3C-CSi in F-43m, Sc-for-C substitution, charge +1, Sc relaxed off the site, like an interstitial beside a vacancy | hybrid DFT (HSE06) (remark: from a small supercell, whose images affect the defect strongly) | Sc–C distance for the 3 nearest C atoms among the neighbors of Sc and of its initial site: 2.13 Å | Sc–C stretching force constant for the 3 nearest C atoms among the neighbors of Sc and of its initial site: 9.1 eV/Å² | Sc–Si distance for the 3 nearest Si atoms among the neighbors of Sc and of its initial site: 2.30 Å | Sc–Si stretching force constant for the 3 nearest Si atoms among the neighbors of Sc and of its initial site: 15.9 eV/Å² | Sc–Si distance (4th nearest Si among the neighbors of Sc and of its original site): 2.93 Å | Sc–Si bond-stretching force constant (4th closest Si atom among the neighbours of Sc and of its original site): 1.6 eV/Å²
diamond (C), Sc substitutional, charge -1 | DFT (PBEsol) (remark: from a small supercell, whose images affect the defect strongly) | Sc–C interatomic distance (4 closest C neighbours): 1.89 Å | Sc–C bond-stretching stiffness for each of the 4 C atoms closest to Sc: 27.7 eV/Å²